Calculated properties

formula & symmetry & system & theory & remark & result \\
\hline
excess sulfur atom in a-Ti42Si8N50 & - & mean over cells, without zero-point energy & PBEsol on rescaled r2SCAN geometries & not checked against measurements; a cell of the glass isn't fully settled; the settled glass's own saddles weren't calculated, which makes the barrier unsure; for H in metallic glasses such barriers are mostly above the measured ones; a learned potential made the glass & activation energy of permeability (per atom, from triplet-state S2 gas) 0.70 eV \\
protonolysis reaction Hf(OH)2F2(g) + H2O(g) → Hf(OH)3F(g) + HF(g) & - & - & PBE0-D3(BJ)//ωB97X-D3(BJ) & the same calculation in ωB97M-V missed its lab check on transition metals' reaction enthalpies & ΔHr(T = 298 K) 51.1 kJ/mol \\
C & Fd-3m, cubic & Be on a lattice site next to a native C interstitial, charge -1, spin 1/2, about C1 symmetry, nucleus: C with 4 C at 1.49 to 1.56 Å, 2.17 Å from the atom with the most spin & HSE06 & this charge is never the stable one & principal ¹³C hyperfine coupling constant of smallest magnitude 37.2 MHz; ¹³C hyperfine principal value A2 (intermediate in magnitude) 38.3 MHz; largest-magnitude principal component of the carbon-13 HFC tensor 50.3 MHz; part of the ¹³C hyperfine constant a_iso due to core-electron spin polarization -3.19 MHz \\
Na atom inserted into amorphous GeS2 & - & charge +1, Fermi level at mid-gap, mean over cells' lowest sites & DD-PBE0 on r2SCAN geometries & not checked against measurements; a learned potential made the glass; the guest binds to a flaw of the glass in some cells; the glass settled further in some cells & solution energy referenced to the isolated Na atom -2.83 eV \\